Relaxed structures from a DFT study of the Ga vacancy at the As core of the perfect 60° dislocation in GaAs (F-43m)

They can include metastable forms and reference structures, such as a clean host or a free molecule. Learned potentials proposed many of the starting structures, and made any amorphous part.

The defect in the dipole's cell (As288Ga287, net moment 1 μB), relaxed in r2SCAN:
575
Lattice="18.9511 -19.7375 -0.8986 22.6495 19.7375 0.508 0 0 16.0337" pbc="T T T"
As 24.812 -0.427 -0.2
As 23.006 -3.701 0.037
Ga 18.331 -2.871 0.028
Ga 25.314 -2.864 0.037
As 16.092 -3.744 0.113
As 20.684 -16.869 0.184
Ga 23.079 -16.056 0.153
As 23.209 -13.576 0.227
As 25.611 -10.27 0.247
Ga 20.933 -9.452 0.227
As 20.87 -6.988 0.176
As 27.956 -6.907 0.228
Ga 16.262 -6.191 0.229
Ga 23.177 -6.166 0.159
As 30.335 -3.426 0.202
Ga 16.142 -16.045 0.25
As 16.29 -13.59 0.309
Ga 25.567 -12.766 0.256
Ga 18.593 -12.744 0.255
As 18.628 -10.284 0.264
Ga 27.952 -9.426 0.295
Ga 30.299 -5.981 0.287
Ga 14.072 -9.491 0.365
As 14.01 -7.068 0.365
Ga 11.642 -3.067 0.393
As 11.131 -0.713 0.363
As 11.784 -10.288 0.477
Ga 32.882 -2.736 0.494
Ga 9.45 -6.331 0.563
As 9.428 -3.936 0.641
As 40.468 -0.442 0.635
As 7.155 -7.051 0.689
As 33.513 -0.318 0.728
Ga 35.928 0.439 0.68
Ga 5.206 -2.856 0.808
As 36.477 2.86 0.82
Ga 34.448 7.041 0.937
As 5.818 -0.451 0.981
Ga 1.261 0.428 0.989
Ga 8.285 0.388 0.962
Ga 32.145 3.963 0.995
As 32.136 6.353 1.042
As 8.864 2.807 1.144
As 29.909 3.102 1.135
Ga 29.814 10.279 1.139
Ga 27.565 7.071 1.23
As 27.524 9.491 1.24
Ga 11.362 3.485 1.314
As 11.325 6.031 1.284
As 13.662 9.462 1.294
Ga 22.979 10.284 1.342
Ga 25.341 13.592 1.31
Ga 25.443 3.744 1.419
As 18.409 6.162 1.427
As 25.315 6.188 1.352
Ga 13.655 6.943 1.353
Ga 20.714 6.989 1.413
As 20.674 9.449 1.377
Ga 16.006 10.282 1.359
As 23.036 12.739 1.363
As 16.069 12.768 1.357
Ga 18.431 13.561 1.39
As 18.634 16.023 1.445
As 25.529 16.04 1.378
Ga 21.014 16.864 1.439
As 16.255 2.849 1.509
As 23.207 2.863 1.522
Ga 18.555 3.698 1.523
As 14.456 -0.515 1.686
Ga 16.686 0.407 1.741
As 21.348 -0.434 1.798
As 28.267 -0.354 1.794
Ga 23.608 0.425 1.764
Ga 21.788 -2.875 2.015
As 19.511 -3.712 2.052
As 26.597 -3.649 2.085
Ga 14.926 -2.921 2.101
Ga 28.945 -2.766 2.136
Ga 30.272 0.898 2.07
As 17.225 -16.889 2.239
Ga 19.566 -16.032 2.194
Ga 22.055 -12.744 2.229
As 22.098 -10.273 2.232
Ga 24.425 -9.449 2.237
As 17.416 -7.009 2.233
As 24.384 -6.971 2.18
Ga 19.696 -6.169 2.173
Ga 26.711 -6.129 2.207
As 19.723 -13.569 2.251
Ga 15.195 -12.744 2.326
As 15.209 -10.31 2.35
As 29.119 -10.309 2.319
Ga 17.488 -9.46 2.273
As 31.477 -6.879 2.321
Ga 12.869 -6.292 2.388
As 12.753 -3.883 2.37
Ga 10.634 -9.518 2.498
As 10.599 -7.113 2.536
Ga 33.857 -6.118 2.458
As 34.022 -3.634 2.503
Ga 36.464 -2.862 2.557
Ga 39.386 0.414 2.647
Ga 6.072 -6.208 2.72
Ga 8.456 -3.079 2.72
As 36.994 -0.435 2.669
As 6.159 -3.777 2.808
Ga 32.581 0.727 2.773
Ga 35.477 3.779 2.841
As 35.551 6.2 2.913
As 2.321 -0.422 2.998
Ga 4.72 0.424 2.986
As 33.183 3.08 2.965
As 9.065 -0.714 3.056
As 5.233 2.86 3.085
Ga 7.67 3.628 3.141
Ga 31 7.106 3.069
As 30.965 9.508 3.119
Ga 28.764 3.895 3.157
As 7.767 6.12 3.179
As 28.721 6.303 3.215
Ga 10.141 6.899 3.264
As 24.113 9.454 3.339
Ga 12.488 10.327 3.278
Ga 26.395 10.302 3.261
As 26.425 12.737 3.302
As 12.667 2.722 3.374
As 26.597 2.913 3.428
As 14.878 6.132 3.383
As 21.881 6.16 3.422
Ga 17.206 6.973 3.417
Ga 24.161 7.006 3.361
As 17.18 9.449 3.372
Ga 19.51 10.267 3.381
As 19.576 12.731 3.391
Ga 21.907 13.565 3.376
As 22.11 16.021 3.434
Ga 24.451 16.887 3.393
Ga 14.987 3.648 3.47
Ga 22.035 3.705 3.511
Ga 13.145 0.269 3.569
As 19.759 2.862 3.553
Ga 27.036 0.498 3.745
As 17.872 -0.439 3.798
As 24.813 -0.43 3.809
Ga 20.14 0.416 3.768
As 23.006 -3.705 4.048
Ga 18.33 -2.875 4.037
Ga 25.314 -2.866 4.046
As 16.09 -3.742 4.122
As 20.666 -16.863 4.198
Ga 23.044 -16.03 4.192
As 23.199 -13.56 4.241
Ga 20.933 -9.459 4.236
As 20.87 -6.993 4.186
As 27.956 -6.913 4.234
Ga 16.263 -6.191 4.239
Ga 23.176 -6.17 4.169
As 30.336 -3.429 4.209
Ga 16.146 -16.044 4.258
As 16.289 -13.589 4.319
Ga 25.558 -12.759 4.273
Ga 18.594 -12.747 4.265
As 18.627 -10.287 4.273
As 25.607 -10.268 4.255
Ga 27.953 -9.434 4.302
Ga 30.299 -5.986 4.294
Ga 14.08 -9.514 4.369
As 14.021 -7.095 4.363
Ga 11.637 -3.058 4.379
As 11.118 -0.692 4.419
As 11.792 -10.314 4.466
Ga 32.883 -2.736 4.5
Ga 9.463 -6.395 4.577
As 40.456 -0.441 4.644
As 7.153 -7.069 4.697
As 9.458 -4.01 4.674
As 33.518 -0.318 4.733
Ga 35.934 0.442 4.684
Ga 5.159 -2.868 4.834
As 36.479 2.865 4.828
Ga 34.452 7.02 4.936
As 5.699 -0.449 5.043
Ga 8.109 0.334 5.018
Ga 1.237 0.436 5.012
Ga 32.144 3.957 5.001
As 32.136 6.345 5.048
As 29.909 3.095 5.141
Ga 29.812 10.262 5.146
As 8.814 2.74 5.172
Ga 27.562 7.063 5.237
As 27.52 9.482 5.248
Ga 11.331 3.446 5.32
As 11.313 6.001 5.3
As 13.655 9.447 5.304
Ga 25.328 13.581 5.322
Ga 25.443 3.739 5.427
As 18.399 6.151 5.436
As 25.312 6.182 5.36
Ga 13.648 6.924 5.363
Ga 20.707 6.98 5.421
As 20.666 9.441 5.385
Ga 16.001 10.273 5.368
Ga 22.971 10.277 5.351
As 23.025 12.733 5.373
As 16.065 12.761 5.366
Ga 18.428 13.557 5.399
As 25.495 16.034 5.394
As 16.239 2.836 5.52
As 23.206 2.859 5.529
Ga 18.547 3.686 5.532
As 18.631 16.02 5.454
Ga 21.011 16.862 5.451
As 14.36 -0.527 5.741
As 21.348 -0.438 5.805
As 28.269 -0.357 5.801
Ga 16.627 0.388 5.76
Ga 23.608 0.422 5.772
Ga 21.785 -2.88 6.024
As 19.507 -3.714 6.064
As 26.598 -3.652 6.092
Ga 14.934 -2.924 6.118
Ga 28.946 -2.769 6.143
Ga 30.275 0.893 6.078
Ga 19.563 -16.03 6.22
As 22.097 -10.275 6.245
As 17.413 -7.01 6.245
As 24.385 -6.976 6.189
Ga 19.694 -6.172 6.183
Ga 26.712 -6.132 6.213
As 17.223 -16.889 6.251
As 19.722 -13.569 6.264
Ga 15.193 -12.743 6.339
Ga 22.055 -12.745 6.255
As 29.117 -10.314 6.327
Ga 17.485 -9.462 6.283
Ga 24.426 -9.455 6.253
As 31.475 -6.882 6.329
As 12.776 -3.927 6.327
As 15.204 -10.307 6.369
Ga 12.878 -6.338 6.38
Ga 10.647 -9.585 6.496
As 10.624 -7.196 6.524
Ga 33.855 -6.12 6.465
As 34.019 -3.636 6.51
Ga 36.46 -2.863 6.565
Ga 6.058 -6.244 6.725
Ga 8.409 -3.172 6.709
As 36.989 -0.434 6.677
Ga 39.378 0.415 6.661
As 6.114 -3.813 6.817
Ga 32.585 0.726 6.78
Ga 35.476 3.783 6.852
As 35.547 6.206 6.929
As 2.274 -0.418 7.029
Ga 4.644 0.447 7.046
As 33.183 3.081 6.974
As 8.851 -0.774 7.095
As 5.205 2.87 7.108
Ga 30.997 7.091 7.076
As 30.963 9.49 7.125
Ga 7.64 3.633 7.166
Ga 28.763 3.886 7.165
As 7.758 6.121 7.189
As 28.718 6.292 7.222
Ga 10.135 6.893 7.278
As 24.106 9.446 7.347
Ga 12.485 10.324 7.286
Ga 26.387 10.289 7.268
As 26.411 12.722 7.311
As 12.635 2.727 7.417
As 26.595 2.907 7.436
As 14.869 6.121 7.397
As 21.878 6.155 7.429
Ga 17.202 6.964 7.428
Ga 24.157 6.999 7.368
As 17.176 9.442 7.381
Ga 19.507 10.261 7.391
As 19.572 12.727 7.402
Ga 21.902 13.562 7.389
As 22.102 16.019 7.449
Ga 24.439 16.885 7.422
Ga 14.988 3.637 7.488
Ga 22.035 3.701 7.518
As 19.758 2.858 7.56
Ga 13.182 0.327 7.724
As 17.865 -0.442 7.798
As 24.815 -0.433 7.815
Ga 20.136 0.413 7.769
Ga 27.037 0.494 7.752
Ga 18.326 -2.877 8.05
As 16.084 -3.745 8.138
As 23.007 -3.706 8.055
Ga 25.315 -2.869 8.054
As 20.669 -16.865 8.22
Ga 20.932 -9.457 8.247
As 20.87 -6.993 8.194
As 27.956 -6.912 8.241
Ga 23.177 -6.17 8.177
As 30.336 -3.428 8.216
Ga 16.142 -16.046 8.27
Ga 23.06 -16.045 8.253
As 16.288 -13.591 8.33
As 23.203 -13.57 8.262
Ga 25.566 -12.777 8.306
Ga 18.592 -12.747 8.278
As 18.626 -10.287 8.282
As 25.611 -10.278 8.268
Ga 27.951 -9.431 8.31
Ga 16.257 -6.195 8.25
Ga 30.299 -5.984 8.302
Ga 11.632 -3.266 8.345
As 11.008 -0.897 8.258
Ga 14.071 -9.499 8.389
As 14.006 -7.074 8.393
As 11.786 -10.304 8.501
Ga 32.883 -2.736 8.509
Ga 9.466 -6.538 8.554
As 9.451 -4.176 8.597
As 7.137 -7.106 8.701
As 40.439 -0.441 8.661
As 33.518 -0.318 8.742
Ga 35.933 0.442 8.694
As 36.476 2.865 8.838
Ga 5.175 -2.869 8.861
Ga 32.145 3.959 9.012
Ga 34.451 7.028 8.959
As 5.636 -0.428 9.084
Ga 1.212 0.439 9.051
Ga 7.98 0.42 9.086
As 32.136 6.347 9.06
As 8.783 2.779 9.203
As 29.909 3.098 9.152
Ga 27.557 7.05 9.245
Ga 29.799 10.232 9.153
As 11.304 6.015 9.319
As 13.655 9.45 9.312
As 27.509 9.465 9.255
Ga 25.332 13.586 9.336
Ga 11.332 3.467 9.382
Ga 25.441 3.734 9.435
As 18.404 6.154 9.445
As 25.307 6.175 9.368
Ga 13.646 6.928 9.38
Ga 20.711 6.983 9.429
As 20.669 9.443 9.394
Ga 16.001 10.274 9.377
Ga 22.974 10.279 9.361
As 23.028 12.734 9.383
As 16.063 12.762 9.374
Ga 18.425 13.557 9.409
As 25.504 16.037 9.413
As 16.247 2.844 9.535
As 23.204 2.856 9.537
Ga 18.555 3.69 9.54
As 18.623 16.02 9.463
Ga 21 16.861 9.465
As 14.378 -0.512 9.787
As 21.35 -0.44 9.806
As 28.27 -0.356 9.81
Ga 16.646 0.399 9.762
Ga 23.609 0.42 9.776
Ga 21.786 -2.88 10.031
As 19.508 -3.715 10.071
As 26.599 -3.651 10.1
Ga 14.906 -2.934 10.121
Ga 30.274 0.896 10.088
Ga 19.56 -16.031 10.234
As 24.386 -6.972 10.196
Ga 19.694 -6.173 10.19
Ga 26.713 -6.13 10.221
Ga 28.947 -2.767 10.151
As 17.219 -16.889 10.262
As 19.723 -13.569 10.274
Ga 15.192 -12.743 10.348
Ga 22.055 -12.741 10.266
As 22.098 -10.271 10.253
As 29.119 -10.298 10.334
Ga 17.486 -9.462 10.292
Ga 24.426 -9.45 10.257
As 17.414 -7.011 10.253
As 31.477 -6.874 10.337
As 15.204 -10.308 10.377
Ga 12.856 -6.292 10.414
As 12.725 -3.87 10.405
As 9.647 -0.899 10.37
Ga 10.64 -9.547 10.535
Ga 33.856 -6.115 10.474
As 34.019 -3.632 10.52
As 10.602 -7.148 10.58
Ga 8.566 -3.174 10.607
Ga 36.459 -2.861 10.577
Ga 6.095 -6.184 10.724
As 36.985 -0.433 10.69
Ga 39.373 0.416 10.68
As 6.216 -3.749 10.82
Ga 32.584 0.725 10.788
Ga 35.475 3.781 10.864
As 35.548 6.203 10.943
As 2.275 -0.422 11.042
As 33.182 3.08 10.985
As 5.247 2.832 11.143
Ga 30.999 7.099 11.089
As 30.963 9.5 11.139
Ga 4.672 0.388 11.179
Ga 28.764 3.892 11.175
As 7.774 6.096 11.215
As 28.72 6.298 11.233
Ga 7.722 3.577 11.316
Ga 10.133 6.914 11.302
Ga 12.488 10.334 11.294
Ga 26.402 10.308 11.275
As 26.444 12.745 11.314
As 12.657 2.766 11.447
As 26.597 2.91 11.446
As 14.882 6.141 11.406
As 21.884 6.162 11.438
Ga 17.21 6.976 11.435
Ga 24.164 7.009 11.377
As 17.182 9.452 11.39
As 24.119 9.458 11.356
Ga 19.511 10.267 11.399
As 19.574 12.731 11.409
Ga 21.903 13.564 11.398
Ga 24.43 16.89 11.435
Ga 14.987 3.658 11.496
Ga 22.039 3.707 11.527
As 22.097 16.019 11.457
As 19.764 2.863 11.569
Ga 13.126 0.326 11.725
As 17.883 -0.437 11.798
As 24.815 -0.431 11.822
Ga 20.148 0.417 11.77
Ga 27.038 0.497 11.761
As 16.079 -3.743 12.139
As 23.008 -3.705 12.063
Ga 18.322 -2.875 12.052
Ga 25.315 -2.867 12.062
As 20.673 -16.868 12.226
Ga 23.065 -16.042 12.234
As 20.871 -6.991 12.202
Ga 23.178 -6.169 12.185
As 30.336 -3.425 12.226
Ga 16.14 -16.044 12.28
As 16.288 -13.589 12.338
As 23.208 -13.565 12.266
Ga 25.569 -12.757 12.296
Ga 18.592 -12.746 12.285
As 18.627 -10.286 12.29
As 25.61 -10.264 12.272
Ga 20.933 -9.454 12.254
Ga 27.953 -9.423 12.319
As 27.957 -6.906 12.251
Ga 16.258 -6.192 12.256
Ga 30.299 -5.98 12.311
Ga 14.072 -9.497 12.394
As 14.008 -7.074 12.396
Ga 11.62 -3.025 12.435
As 10.982 -0.657 12.374
As 11.787 -10.301 12.517
Ga 32.882 -2.735 12.519
Ga 9.452 -6.351 12.596
As 7.154 -7.051 12.712
As 9.438 -3.954 12.69
As 40.445 -0.44 12.676
Ga 35.928 0.442 12.707
Ga 5.145 -2.798 12.839
As 33.513 -0.317 12.752
As 36.475 2.864 12.849
As 5.969 -0.533 12.976
Ga 32.145 3.96 13.021
Ga 34.45 7.03 12.97
Ga 1.227 0.429 13.063
As 32.136 6.348 13.07
As 8.948 2.568 13.222
As 29.908 3.1 13.162
Ga 29.814 10.278 13.162
As 11.345 6.07 13.32
Ga 27.565 7.071 13.254
As 13.669 9.478 13.32
As 27.525 9.491 13.265
Ga 25.335 13.578 13.335
Ga 11.256 3.541 13.358
Ga 25.445 3.744 13.444
As 25.315 6.188 13.377
Ga 13.664 6.965 13.385
Ga 20.714 6.987 13.438
As 20.672 9.446 13.402
Ga 16.011 10.291 13.385
Ga 22.976 10.28 13.368
As 23.032 12.731 13.388
As 16.071 12.775 13.383
Ga 18.432 13.564 13.418
As 25.513 16.015 13.399
As 16.255 2.854 13.539
As 23.209 2.863 13.546
Ga 18.557 3.699 13.549
As 18.408 6.162 13.453
As 18.63 16.025 13.474
Ga 21.007 16.865 13.476
As 14.44 -0.504 13.743
As 21.354 -0.434 13.814
As 28.267 -0.354 13.82
Ga 16.677 0.411 13.764
Ga 23.613 0.425 13.784
Ga 21.786 -2.876 14.037
As 19.507 -3.711 14.075
As 26.599 -3.649 14.11
Ga 14.922 -2.918 14.133
Ga 30.272 0.897 14.097
Ga 19.561 -16.03 14.232
As 24.386 -6.97 14.206
Ga 19.694 -6.169 14.197
Ga 26.713 -6.128 14.231
Ga 28.946 -2.766 14.162
As 17.221 -16.889 14.269
As 19.724 -13.567 14.28
Ga 22.056 -12.739 14.264
As 22.098 -10.269 14.261
As 29.122 -10.289 14.346
Ga 17.487 -9.46 14.298
Ga 24.427 -9.448 14.266
As 17.415 -7.01 14.258
As 31.478 -6.87 14.347
Ga 15.192 -12.74 14.355
As 15.205 -10.304 14.383
Ga 12.864 -6.28 14.41
As 12.747 -3.866 14.398
Ga 10.633 -9.512 14.532
Ga 33.858 -6.113 14.484
As 34.02 -3.631 14.53
As 10.598 -7.107 14.575
Ga 36.46 -2.861 14.585
Ga 6.089 -6.177 14.742
Ga 8.463 -2.922 14.705
As 36.985 -0.434 14.699
Ga 39.372 0.415 14.687
As 6.185 -3.748 14.801
Ga 32.581 0.727 14.8
As 9.236 -0.547 14.889
Ga 4.816 0.362 14.923
Ga 35.475 3.782 14.873
As 2.362 -0.428 15.025
As 33.182 3.081 14.994
As 35.549 6.204 14.951
As 5.288 2.827 15.096
Ga 7.756 3.621 15.078
Ga 31 7.112 15.096
As 30.964 9.514 15.145
Ga 28.764 3.898 15.184
As 7.779 6.122 15.2
As 28.721 6.306 15.241
Ga 10.141 6.925 15.288
Ga 12.491 10.34 15.303
Ga 26.403 10.313 15.286
As 26.441 12.749 15.324
As 12.668 2.755 15.387
As 14.887 6.144 15.41
As 21.886 6.166 15.446
Ga 17.211 6.98 15.444
Ga 24.165 7.012 15.386
As 17.185 9.456 15.397
As 24.12 9.46 15.364
Ga 19.515 10.271 15.407
As 19.58 12.735 15.417
Ga 21.912 13.568 15.403
Ga 24.464 16.894 15.419
As 26.597 2.915 15.454
Ga 14.984 3.658 15.499
Ga 22.04 3.711 15.536
As 22.12 16.022 15.461
As 19.765 2.866 15.577
Ga 13.169 0.314 15.653
As 17.896 -0.434 15.808
Ga 20.156 0.421 15.783
Ga 27.035 0.5 15.771
